Computed values

| compound | symmetry | system | functional | remark | result | experiment |
|---|---|---|---|---|---|---|
| Ti₂CdI₄ | C2/m, #12 | - | PET-OMat-S (machine-learned potential) | doubtful: it relaxed to a cell whose proportions differ from the given one's by over 8% | bulk modulus B0 8 GPa | - |
| BaCoZnAl | R3m, #160 | (112̄0) biaxial strain, ε = +1.5% | r2SCAN | - | electronic density of states near the Fermi level (within about 0.2 eV) 0.744 states/eV per atom; Fermi-surface average of vF 3.329 10⁵ m/s; E_strain 3.465 meV atom⁻¹; half-trace of the in-plane stress tensor (compression negative) 1.398 GPa | - |
| In2AlSb3 | I4/mmm | +1.5% uniaxial strain along [110] | HSE06 | - | electronic density of states near the Fermi level (within about 0.2 eV) 0.529 states/eV per atom | - |
| Fe | Fm-3m | +1.5% uniaxial strain along [111] | WC | doubtful: differences from other cells or methods may come from unequal k-meshes, smearings or other settings | maximum site-projected spin moment 0.420 μB | unstrained Fe (γ (fcc), Fm-3m): ordered moment 0.7 μB (for Fe, approximate, metastable γ-Fe at low temperature) |
| FeNi₅ | P4/mmm, #123 | - | PET-OMat-S (machine-learned potential) | - | E_form -0.02 eV atom⁻¹ | - |
| LuTaO₄ | Cmc2₁, #36 | +3% [001] uniaxial strain, lateral dimensions fixed | r2SCAN | - | CBM effective mass 1.62 mₑ | - |
| Cr₂Ir | Cmcm, #63 | - | MACE-MPA-0 (machine-learned potential) | - | bulk modulus B0 156 GPa | - |
| Ni₃Ge₄ | R3̄m, #166 | - | r2SCAN | - | cell parameter a 3.748 Å; c-axis lattice parameter 24.73 Å; crystallographic density Dx 7.727 g cm⁻³; ⟨dNN⟩ 2.393 Å | - |
| Cd₂Hg₂STe₃ | P3m1, #156 | (0001) biaxial strain, ε = -1% | Stillinger-Weber (force field) | - | V/N 31.0 Å³ per atom | - |
| BaIn₂O₄ | P2₁/m, #11 | (100) biaxial strain, ε = -1.6% | r2SCAN | - | cell parameter a 6.438 Å; lattice constant b 4.288 Å; c-axis lattice parameter 7.965 Å; crystallographic density Dx 6.615 g cm⁻³; ⟨dNN⟩ 2.229 Å; shortest In nearest-neighbour distance 2.158 Å | - |
| ReIr₃ | P6₃/mmc, #194 | - | SevenNet-0 (machine-learned potential) | - | C44 58.16 GPa; Poisson's ratio νH in the Hill approximation 0.423; polycrystalline P-wave velocity 4.245 km s⁻¹; transverse wave speed cT in a polycrystalline solid 1.552 km s⁻¹; Debye temperature (elastic) 214.6 K | - |
| Nb₂N | I4₁/amd, #141 | - | r2SCAN | - | 589 nm reflectivity 55.04 %; refractive index n (λ = 589 nm) 3.990; 589 nm extinction coefficient 3.255; refractive index n (λ = 193 nm) 1.802; 193 nm extinction coefficient 2.556 | - |
| TaW₃Cu₂ | Cmmm, #65 | +1.5% [010] uniaxial strain | r2SCAN | - | cell parameter a 3.233 Å; lattice constant b 4.338 Å; c-axis lattice parameter 12.85 Å; crystallographic density Dx 15.84 g cm⁻³; ⟨dNN⟩ 2.645 Å; shortest Cu nearest-neighbour distance 2.620 Å | - |
| PdGa2F8 | C2/m | - | PBEsol+DMFT | - | highest long-lived on-site d-electron moment in the paramagnetic (PM) phase 1.881 μB; largest unscreened (instantaneous) d-shell local moment 1.911 μB | - |
| rhombohedral S | R-3 | +2.25% biaxial strain in the (0001) plane | HSE06+BSE | - | binding energy of the first direct exciton 1.190 eV; lowest bright exciton energy 2.960 eV | - |
| Cd₃HgSSe₃ | P3m1, #156 | - | PET-MAD-S 1.6 (machine-learned potential) | - | V/N 28.2 Å³ per atom | - |
| La₃Si₂C₂ | I4/mmm, #139 | - | PBEsol | - | V/N 20.7 Å³ per atom | - |
| Pd₆Ni₂AuSn₃ | C2/m, #12 | - | MACE-MPA-0 (machine-learned potential) | without LO-TO splitting | highest phonon wavenumber at q = 0 (without LO–TO splitting) 195 cm^-1 | - |
| C₂H₁₂F₆N₂Si | C2/c, #15 | - | r2SCAN+D3(BJ) | - | maximum distance from Si to its first-shell neighbors 1.710 Å | - |
| Zr₂GaB | R3̄m, #166 | - | PBEsol | - | bulk modulus B0 117 GPa | - |
| Cr5Mo2 | I4/mmm | - | PET-OMat-S (machine-learned potential) | - | E_form 0.08 eV atom⁻¹ | - |
| 1T-HfSe₂ | P3̄m1, #164 | - | rev-vdW-DF2 | - | bulk modulus B0 35 GPa | - |
| Ag₂Zn₂AlGaS₆ | P1, #1 | - | PET-OMAD-S+D3(BJ) (machine-learned potential) | - | V/N 19.7 Å³ per atom | - |
| InRhF₆ | R3̄, #148 | - | LDA | - | V/N 12.0 Å³ per atom | - |